Calculated properties

* monoclinic F6K3La (space group C2/m), (010) facet, 10.0 Å thick film: HISS+SOC electron affinity 1.58 eV
* I2S2Zr, point defect Cl_{I} in a sheet, substituted fraction x = 1/12: r2SCAN electron affinity 4.59 eV
* monoclinic ordered PtS0.5SeTe0.5 (space group P21), two-dimensional crystal, 4 monolayers: LDA (remark: doubtful) electron affinity 5.53 eV
* orthorhombic HfSr2Te4 (space group Pbam), (010) facet, 6.6 Å thick film: HSE06 electron affinity 3.50 eV
* trigonal ordered Rb0.5K0.5ZnP (space group P-3m1), (11-20) facet, 8.1 Å thick film: HSE06 electron affinity 2.00 eV
* SnZnGe2O6 (space group C2/c), (010) surface, 10.2 Å film: MGGAC electron affinity 3.98 eV
* Na2US3 (space group C2/m), (010) surface, 5.9 Å film: PBEsol electron affinity 3.33 eV
* trigonal F6HgLiRb (space group P312), (11-20) facet, 5.4 Å thick film: PBEsol electron affinity 7.09 eV
* KN3 (space group R-3m), (11-20) surface, 4.1 Å film: SCAN+rVV10 electron affinity 0.78 eV
* monoclinic F8MgY2 (space group C2/m), (110) facet, 11.0 Å thick film: r2SCAN electron affinity 0.94 eV
* cubic CsBH4 (cesium borohydride) (space group F-43m), (110) facet, 12.8 Å thick film: r2SCAN electron affinity 0.69 eV
* orthorhombic CdMg2S2Se (space group Cmc21), (100) facet, 6.2 Å thick film: PBEsol electron affinity 3.43 eV
* tetragonal BaAl2S4 (barium thioaluminate) (space group I422), (100) facet, 11.5 Å thick film: PBEsol+D3(BJ) electron affinity 2.76 eV
* trigonal F6GaNiTl (space group P312), (11-20) facet, 10.4 Å thick film: HISS electron affinity 2.53 eV
* AlPSiS, neutral Si vacancy in a sheet, 48-atom cell: PBEsol (remark: doubtful) electron affinity 5.52 eV
* ordered WSe0.5Te1.5, two-dimensional crystal: LDA (remark: doubtful) electron affinity 3.68 eV